HSE06-D3(BJ)//r2SCAN+rVV10 with a ωB97M-V cluster correction predicts that the reaction SiHCl3(g) → SiHCl2* + Cl* (dissociative adsorption) at the two atoms of one dimer (bare Si and bare Si) on Cl-terminated Si(001)-(2×1) except at the reaction site (slab model with a 2.36 nm² lateral cell) (remark: not checked against measurements) has an adsorption energy before reaction, E(adsorbed) − E(separated) of -0.76 eV and a reaction energy from separated reactants to product of -2.24 eV.
HSE06 on r2SCAN geometries predicts that an O atom (bonded to 2 In and 1 Ga; 2.92 Å from the defect) at an O vacancy (charge 0; the missing O was bonded to 2 In and 2 Ga; nearest metals In at 2.0 Å, In at 2.0 Å, Ga at 2.1 Å, Ga at 2.5 Å and Ga at 3.1 Å) in amorphous indium gallium oxide with an atomic In:Ga ratio of 1:5 (remark: such values missed their lab check; a learned potential made the glass) has a ¹⁷O QCC (C_Q) of 5.39 MHz.
DFT (r2SCAN) gives an O atom (bonded to 2 In and 2 Ga; 2.73 Å from the defect) at an O vacancy (charge +2; the missing O was bonded to 1 In and 2 Ga; nearest metals Ga at 2.3 Å, Ga at 2.3 Å, Ga at 2.6 Å, Ga at 2.8 Å and In at 3.1 Å) in amorphous indium gallium oxide with an atomic In:Ga ratio of 1:1 (remark: not checked against measurements; a learned potential made the glass; without the cell's charged background, about 0.2 eV higher per unit of positive charge; with the core hole its sign may differ) a ΔE_B(O 1s, initial state) with respect to the pristine-film O average of 0.33 eV and an initial-state ΔBE(O 1s) vs. the same atom without the defect of 0.22 eV.
a mean-field microkinetic model on r2SCAN+rVV10//rev-vdW-DF2 (worse than guessing on published processes) gives the MoBr4/H2 thermal ALD process for Mo on Mo(110) (doses: 10 Pa for 2 s then 100 Pa for 10 s, with 5 s purges) (remark: this model missed its lab check; no growth of Mo, with solid MoBr2 favoured; that may be false, as this functional puts deposition too far uphill) a net growth per cycle of molybdenum at a deposition temperature of 100 °C of 0.00 atoms/nm².
ωB97M-V/C-PCM//B3LYP-D4 predicts that the aqueous cleavage of the Si-O bond of Si(OSiH3)3-OSiH3 (a cluster model of SiO2) by water (3 further explicit waters, in pure water, associative path) (remark: this method missed its lab check) has a Gibbs free energy barrier at 25 °C (largest rise from the reactants or any preceding minimum) of 97.5 kJ mol⁻¹ and a log10 of the reaction rate per bond in 1/s from the Eyring equation for pure water at 25 °C of -4.3.
DFT (r2SCAN) gives interstitial F in amorphous In-Ga-O with an In/Ga atomic ratio of 2/1 (Q = -1, fluoride ion, CN = 3, r(Ga–F) = 1.93 Å, r(In–F) = 2.18/2.48 Å) (remark: a learned potential made the glass) a wavenumber of the highest harmonic normal mode of the defect in a frozen host of 485 cm^-1 and an AIM charge q(F) of that atom of -0.80 e.
r2SCAN + Boltzmann transport with a constant mean free path gives W2B (space group I4/mcm) (r²SCAN geometry) (remark: this method missed its lab check; the lattice has imaginary phonons at 295 K in one or more functionals) an ordinary Hall coefficient R_0 at 295 K in a weak field parallel to a (negative for electron-like carriers) of -2.21 ×10⁻¹⁰ m³/C, an ordinary Hall resistivity per unit field ρ_H/B at 295 K for weak B along c (negative for electron-like conduction) of -0.310 ×10⁻¹⁰ m³/C and an ordinary Hall effect (OHE) coefficient averaged over orientations at 295 K (weak field, negative for electrons) of -1.58 ×10⁻¹⁰ m³/C.
r2SCAN+rVV10 gives MeSO3H adsorbed on amorphous SiO2 with 2.1 OSiMe3 and 2.1 OH per nm² (undissociated, 0.69 molecules/nm²) (remark: distant slab atoms move, so it may depend on the cell's size; one small patch, and a learned potential made the glass; the surface is metastable, as it has a lower form) a net Bader charge of the adsorbate of -0.02 e and a vacuum-level change caused by the adsorbate of -0.02 eV.
r2SCAN+rVV10 gives an isolated slab with 2 metal-atom layers built from bulk P42/nmc Hf0.5Zr0.5O2 in the (001) orientation (indexed with a = 3.6 Å, b = 3.6 Å, c = 5.2 Å, alternating Hf/Zr layers, coverage of 2 H2O per 26 Å² surface cell on each side) (remark: not checked against measurements; the film left that phase as it relaxed, and what it became depends on the search) a mean effective coordination number CN_eff for cation plane 1 from the top surface and its counterpart from the bottom surface of 7.4.
harmonic transition-state theory on RPBE//rev-vdW-DF2 predicts that CH3CH2C(O)CHCCC* + O* → CH3CHC(O)CHCCC* + OH* on Ir(211) has a 200 °C forward rate constant per site at unit coverages, log10(k/s⁻¹) of -6.3, a 300 °C forward rate constant per site at unit coverages, log10(k/s⁻¹) of -3.0, a 400 °C forward rate constant per site at unit coverages, log10(k/s⁻¹) of -0.7 and a lg(k_rev/s⁻¹) at 300 °C, site-normalised, unit coverages of 0.1.
ωB97M-V/SMD//B3LYP-D4 with no outer waters and a literature proton hydration energy predicts that the aqueous equilibrium [WO(C6H4O2)(OH)2(H2O)] ⇌ [WO2(C6H4O2)(OH)(H2O)]⁻ + H⁺ (ligand, in any protonation state: catecholate) (remark: this method missed its lab check; the method's mean absolute error on like measurements is 4.1 log units) has a pK_a at 25 °C of -1.3 and a standard Gibbs energy of reaction (Δ_rG°) at 25 °C of -7.4 kJ mol⁻¹.
r2SCAN+rVV10 gives TiO2:Ga,Li (rutile, 2 Ga_Ti + 2 Li_i in 8 f.u.) (most stable of the configurations tested, unstressed, C2 space group) (remark: not checked against measurements; functionals give different forms of the rutile cell) an ECN of Ga of 4.9, a maximum displacement of gallium atoms from their ideal sites of 0.38 angstrom, a maximum displacement of oxygen atoms from their ideal sites of 0.24 angstrom, an average length of the bonds to lithium of 1.985 angstrom, a shortest Li bond length of 1.879 angstrom and an ECN of Li of 4.7.